Computed values

Crystal	Symmetry	Functional	Result
BiNiV2O8	P-3m1, No. 164	r2SCAN+U	Ni-projected spin moment magnitude from a calculation with spin-orbit coupling 1.75 μ_B; total spin mag. moment incl. SO coupling 3.00 μB per formula unit
KSb(SO4)2	P21/c, No. 14	HSE06 hybrid DFT	calculated minimum direct energy gap 6.06 eV; calculated band-gap energy (incl. SOC) 5.93 eV; calculated min. direct gap (incl. SOC) 5.99 eV
Pd8Ge2P	C2/m	r2SCAN meta-GGA	real part of the relative permittivity at 633 nm -0.81; Im(ε) at 633 nm 20
Mn2GeSe4	Pnma, No. 62	r2SCAN meta-GGA	maximum sphere-projected spin moment 4.40 μ_B; avg. spin splitting (VBM − 1 eV to VBM) 0.021 eV; splitting between spin-up and spin-down bands averaged over the bottom 1 eV of empty states 0.021 eV; energy of the most stable non-altermagnetic spin configuration with respect to the most stable altermagnetic one 2.9 meV per magnetic atom